Calculated properties

At the B2GP-PLYP-D3(BJ)//ωB97X-D3(BJ) level, the gas-phase dissociative ionization e⁻ + Mo(NtBu)(OH)2 → Mo(NtBu)(OH)⁺ + OH + 2 e⁻ (remark: not checked against measurements; a ground state's spin is unsure; spin-contaminated) shows a 0 K thermochemical limit for the reaction of 11.36 eV. According to B2GP-PLYP-D3(BJ)//ωB97X-D3(BJ), the gas-phase dissociative electron attachment e⁻ + Ga(EtCp)Me2 → Ga(EtCp)Me⁻ (rearranged) + CH3 (remark: not checked against measurements) has a 0 K thermochemical limit for the reaction of 1.48 eV. According to ωB97M-V//ωB97X-D3(BJ), the gas-phase ion-pair dissociation e⁻ + CFClBrI → CClBrI⁺ + F⁻ + e⁻ (remark: not checked against measurements) has a 0 K thermochemical limit for the reaction of 8.84 eV. At the ωB97M-V//ωB97X-D3(BJ) level, the gas-phase ion-pair formation e⁻ + SiF3(OCH2CF3) → SiF3⁻ + OCH2CF3⁺ (rearranged) + e⁻ (remark: not checked against measurements) shows a 0 K thermochemical limit for the reaction of 10.64 eV. According to PBE0-D3(BJ)//ωB97X-D3(BJ), the gas-phase dissociative electron attachment e⁻ + Sn(acac)2 → Sn(acac) + acac⁻ (acac: acetylacetonato) (remark: not checked against measurements) has a 0 K thermochemical limit for the reaction of 0.78 eV. According to B2GP-PLYP-D3(BJ)//ωB97X-D3(BJ), the gas-phase dissociative electron attachment e⁻ + BMe2(NHMe) → BMe2 + NHMe⁻ (remark: not checked against measurements) has a 0 K thermochemical limit for the reaction of 5.16 eV. At the r²SCAN-D4//ωB97X-D3(BJ) level, Br⁺ fragment ion production via e⁻ + CrOBr₂ → CrOBr + Br⁺ + 2e⁻ in the gas phase (remark: not checked against measurements) shows a 0 K thermochemical limit for the reaction of 15.08 eV. At the B2GP-PLYP-D3(BJ)//ωB97X-D3(BJ) level, PbOF⁺ formation from gas-phase PbOF₂ (e⁻ + PbOF₂ → PbOF⁺ + F + 2e⁻) (remark: not checked against measurements; a ground state's spin is unsure) shows a 0 K thermochemical limit for the reaction of 12.09 eV. According to CCSD(T)//ωB97X-D3(BJ), WHCl₂⁺ formation from gas-phase WHCl₃ (e⁻ + WHCl₃ → WHCl₂⁺ + Cl + 2e⁻) (remark: not checked against measurements) has a 0 K thermochemical limit for the reaction of 12.33 eV. At the PBE0-D3(BJ)//ωB97X-D3(BJ) level, the gas-phase dissociative ionization e⁻ + AlH(NHMe) → AlH⁺ + NHMe + 2 e⁻ (remark: not checked against measurements) shows a 0 K thermochemical limit for the reaction of 10.92 eV. According to B2GP-PLYP-D3(BJ)//ωB97X-D3(BJ), the gas-phase dissociative electron attachment e⁻ + W(tBu)Cl5 → WCl5 + tBu⁻ (remark: not checked against measurements) has a 0 K thermochemical limit for the reaction of 1.02 eV. According to ωB97M-V//ωB97X-D3(BJ), the gas-phase dissociative electron attachment e⁻ + MeC≡CMe → CH3CCCH2⁻ + H (parent molecule: 2-butyne) (remark: not checked against measurements) has a 0 K thermochemical limit for the reaction of 3.16 eV. At the PBE0-D3(BJ)//ωB97X-D3(BJ) level, the gas-phase dissociative electron attachment e⁻ + LaCl2(NEtMe) → LaCl(NEtMe) + Cl⁻ (remark: not checked against measurements) shows a 0 K thermochemical limit for the reaction of 1.84 eV. According to r²SCAN-D4//ωB97X-D3(BJ), the gas-phase dissociative electron attachment e⁻ + AlMe(OEt) → AlMe + OEt⁻ (remark: not checked against measurements) has a 0 K thermochemical limit for the reaction of 1.96 eV. According to CCSD(T)//ωB97X-D3(BJ), the electron-induced dipolar dissociation of gaseous C₂H₅Br into CH₂Br⁺ and CH₃⁻ (parent molecule: bromoethane) (remark: not checked against measurements) has a 0 K thermochemical limit for the reaction of 12.31 eV. According to ωB97M-V//ωB97X-D3(BJ), InH⁺ formation from gas-phase InHF (e⁻ + InHF → InH⁺ + F + 2e⁻) (remark: not checked against measurements) has a 0 K thermochemical limit for the reaction of 11.61 eV.